Formula & Symmetry & System & Theory & Remark & Result \\
\hline
Mo3WS4Te4 & Pmm2, No. 25 & neutral Mo vacancy (next to 2 S), 24 atoms per supercell, pure elements as reference & vdW-DF2 & doubtful: it includes the strain energy of another functional's geometry & defect formation energy 2.63 eV \\
PbCs2Cl2At2 & I4/mmm, No. 139 & neutral Cl vacancy, simulation box of 35 atoms & HSE06 hybrid DFT & - & computed widest gap near the Fermi level 1.529 eV; computed gap between filled and empty levels 0.918 eV; net spin moment of the cell 1 μB; largest spin moment on one atom 0.137 μB \\
ZnCd3SSe3 & Pm, No. 6 & neutral S on the Se site (site 3 of 3), simulation box of 32 atoms & DFT (PBEsol) & - & computed widest gap near the Fermi level 0.627 eV; computed gap between filled and empty levels 0.627 eV \\
ZrRh5In4 & P4/mmm & (110) surface, 4.6 Å film & DFT (PBEsol) & - & work function 4.48 eV \\
cobalt aluminum germanide (Co2AlGe2) & P-3m1, No. 164 & (0001)-oriented surface, 14.1 Å slab & DFT-LDA & doubtful: it includes the strain energy of another functional's geometry & surface energy 1.34 J/m2 \\
Al4InP4As & Imm2, No. 44 & neutral Al vacancy (site 2 of 4), 30 atoms per supercell, pure elements as reference & TM & doubtful: it includes the strain energy of another functional's geometry & defect formation energy 4.32 eV \\
MgAgCu intermetallic & P4/nmm, No. 129 & - & DFT-LDA & doubtful: it includes the strain energy of another functional's geometry & energy of formation -0.09 eV/atom \\
CaMg5AlIn & C2/c & - & AM05 & doubtful: it includes the strain energy of another functional's geometry & energy of formation -0.10 eV/atom \\
YScSe2 & R3m & neutral H interstitial, 28-atom cell & r2SCAN+SOC & - & density of states within about 0.4 eV of the Fermi level 0.454 states/eV per atom \\
Pt3AgAu intermetallic & Cm, No. 8 & - & EAM (force field) & - & shear modulus (Hill average) 45.80 GPa; Young's modulus (Hill average) 127.9 GPa; highest zone-centre vibration of the computed cell 184.8 cm⁻¹; energy of mixing from Pt3Au2 and Pt3Ag2 in the R-3m structure -7.742 meV/atom; Poisson's ratio (Hill average) 0.396; longitudinal speed of sound in a polycrystal 3.740 km/s \\
Zr2RuGa3 intermetallic & P63/mmc, No. 194 & (10-10)-oriented surface, 13.5 Å slab & r2SCAN+SOC & - & work function 3.66 eV \\
rubidium scandium mercury bromide (RbScHgBr6) & P312, No. 149 & (11-20)-oriented surface, 3.5 Å slab & r2SCAN meta-GGA & - & electron affinity 3.57 eV \\
Zn3SSeTe & Imm2, No. 44 & I-on-Se substitution, 1/5 substitution & HSE06 hybrid DFT & - & computed widest gap near the Fermi level 1.966 eV; computed gap between filled and empty levels 0.000 eV \\
Mo4Al3 intermetallic & I4/mmm, No. 139 & neutral Mo vacancy (next to 6 Al and 8 Mo), supercell size: 35 atoms, chemical potential limit: Al-rich & DFT-LDA & doubtful: it includes the strain energy of another functional's geometry & defect formation energy 3.00 eV \\
Sr5BaN3H3 & P31m, No. 157 & - & DFT (PBEsol) & doubtful & hole mass (harmonic mean over directions) 2.088 m_e \\
copper hafnium phosphide (Cu2HfP2) & C2/m, No. 12 & - & HSE06 hybrid DFT & - & computed band gap 0.00 eV \\
hafnium zirconium titanium selenide (Hf2ZrTiSe8) & P3m1, No. 156 & neutral interstitial F atom, simulation box of 36 atoms & rVV10 & - & density of states within about 0.4 eV of the Fermi level 0.280 states/eV per atom \\
InGaAlP3 & Cmc21 & - & DFT (PBEsol) & - & computed smallest direct gap 1.385 eV \\
NbSrNO2 & P4mm, No. 99 & C-on-N substitution, 1/8 substitution & MACE-MPA-0 (machine-learned potential) & - & substitution energy 3.13 eV \\
Mg4IrPtSi2 & P-6m2 & neutral Si vacancy (next to 3 Pt), 32-atom cell & r2SCAN meta-GGA & - & mean outward shift of the defect site's first shell of neighbours 0.160 Å; largest shift of a host atom 0.168 Å \\
europium gallium germanide (EuGaGe) & P63/mmc, No. 194 & neutral Eu self-interstitial, 36 atoms per supercell, pure elements as reference & MACE-MPA-0 (machine-learned potential) & - & defect formation energy 1.21 eV \\
NbPt6Ni2 intermetallic & C2/m, No. 12 & (100)-oriented surface, 22.0 Å slab & r2SCAN meta-GGA & - & density of states within about 0.2 eV of the Fermi level 0.875 states/eV per atom \\
Nb8Fe intermetallic & Fmmm, No. 69 & (010)-oriented surface, 14.5 Å slab & DFT (PBEsol) & - & computed band gap 0.00 eV \\
PtAg3 intermetallic & Pm-3m, No. 221 & In-on-Ag substitution, 1/24 substitution & DFT (PBEsol) & - & substitution energy -1.27 eV \\